With ωB97M-V//r2SCAN+rVV10, we obtain for H2O adsorbed on a full inhibitor layer of 1,2,4-triazole (bound by triazole + OH* → C2H2N3* + H2O; 4.2 per nm²) on a-HfO₂ slab with 6.7 surface OH per nm² (1.19 nm² surface unit cell) (remark: r2SCAN+rVV10 missed its lab check on layers' densities and losses; one patch of a glass that a learned potential made) a molecular adsorption energy (negative if bound) of -1.00 eV.
Calculations on bis(ethylcyclopentadienyl)ruthenium adsorbed on a full inhibitor layer of (dimethylamino)trimethylsilane (bound by SiMe3(NMe2) → SiC3H9* + C2H6N*; 1.2 per nm²), less one molecule per cell, on 0.50 ML O/W(110) in the (2×1) phase (3-fold hollow sites) (1.70 nm² surface unit cell) with optB88-vdW//r2SCAN+rVV10 (remark: not checked against measurements) yield a molecular adsorption energy (negative if bound) of -1.33 eV.
With optB88-vdW//r2SCAN+rVV10, we obtain for H2 adsorbed on amorphous SiO2 with 4.1 OH per nm², carrying the product of O-H* + Ru(acac)2(CO)2 → O-Ru(acac)(CO)2* + Hacac (1.45 nm² surface unit cell) (remark: not checked against measurements; one patch of a glass that a learned potential made; the precursor's own reaction is doubtful; the slab has a lower form) a molecular adsorption energy (negative if bound) of -0.66 eV.
Calculations on MoO2Cl2 adsorbed on a full inhibitor layer of 1,2-ethanedithiol (bound by ethanedithiol → C2H5S2* + ½ H2; 3.4 per nm²), less one molecule per cell, on bare TiN(100) (1.78 nm² cell) with rev-vdW-DF2//r2SCAN+rVV10 (remark: not checked against measurements; the reference layer relaxed to a lower form) yield a molecular adsorption energy (negative if bound) of -2.56 eV.
With r2SCAN+rVV10, we obtain for tetrakis(dimethylamido)hafnium adsorbed on a full inhibitor layer of aniline (bound by aniline → C6H6N* + ½ H2; 3.7 per nm²), less one molecule per cell, on bare Cu(110) (1.08 nm² cell) (remark: not checked against measurements) a molecular adsorption energy (negative if bound) of -1.68 eV.
Calculations on HfCl4 adsorbed on a full inhibitor layer of imidazole (bound by imidazole → C3H3N2* + ½ H2; 4.4 per nm²) on pristine Ru(0001) (1.57 nm² surface unit cell) with rev-vdW-DF2//r2SCAN+rVV10 (remark: not checked against measurements) yield a molecular adsorption energy (negative if bound) of -1.41 eV.